[HSE] La₂Ir, film, in (101̄0) orientation,, ~11 Å thick: calculated energy band gap = 0.00 eV
[N12] tetragonal TaPd₂Cu (space group P4/mmm): calculated energy band gap = 0.00 eV
[HISS] monoclinic AcHO₂ (space group P2₁), (100) slab, 4.2 Å thick film: calculated energy band gap = 4.81 eV
[GGA-PBEsol] SrAuZn2Sn (space group I4mm), (100) surface, 4.4 Å film: calculated energy band gap = 0.00 eV